{"compound": "Q³ α-cristobalite SiO2(101) surface (4.9 SiOH nm⁻²)", "system": "band of the bend of OH bonded to Si (the higher in wavenumber of 2 such; one mode per cell) at the reacting site before the step Zn-O-H* + Hf(NMe2)4 → Zn-O-Hf(NMe2)3* + HNMe2 (earlier: ZnMe2 binds at O-H and loses Me as CH4, then H2O replaces the grafted group's Me with OH, releasing CH4), in-plane cell area of 1.6 nm²", "method": "r2SCAN+rVV10", "remark": "such values missed their lab check in r2SCAN+rVV10", "vibrational frequency in the harmonic approximation [cm⁻¹]": 1152, "ω_harm (D in place of H) [cm⁻¹]": 843}